First-principles data

At the r²SCAN with HSE06 band edges level, C on N's site in Li3AlN2 (space group Ia-3) (site 24d at 0.22 0 0.25) shows a charge-state transition level (+/0) referenced to the VBM of 0.99 eV, a donor ionization energy (+/0) of 3.16 eV, an acceptor ionization energy (0/−) of 2.10 eV and a charge-state transition level (0/−) under the CBM of 2.05 eV. At the DD-RSH-CAM level, an interstitial hydrogen atom in tricalcium tungstate (Ca3WO6) (space group R-3) shows a charge-state transition level (+/0) referenced to the VBM of 4.90 eV, a donor ionization energy (+/0) of 1.55 eV, an acceptor ionization energy (0/−) of 5.92 eV and a charge-state transition level (0/−) under the CBM of 0.53 eV.